1. 4H-Ge(0001) slab, hydrogen-terminated film, 13.1 Å thick: DFT-PBEsol centre-to-centre vertical distance between the film's highest and lowest atoms other than hydrogen 10.58 Å, minimum pair distance r_min (H atoms omitted) 2.446 Å
2. SnGe(0001) slab (R3̄m), hydrogen-terminated film, 7.1 Å thick: DFT-PBEsol centre-to-centre vertical distance between the film's highest and lowest atoms other than hydrogen 4.125 Å, minimum pair distance r_min (H atoms omitted) 2.448 Å
3. zincblende SiGe(110) slab (F4̄3m), hydrogen-terminated film, 6.0 Å thick: DFT-PBE centre-to-centre vertical distance between the film's highest and lowest atoms other than hydrogen 3.903 Å, minimum pair distance r_min (H atoms omitted) 2.410 Å
4. 4H-SiC (P63mc), (10-10) surface, 5.4 Å film, hydrogen-capped: DFT-PBE centre-to-centre vertical distance between the film's highest and lowest atoms other than hydrogen 4.434 Å, minimum pair distance r_min (H atoms omitted) 1.882 Å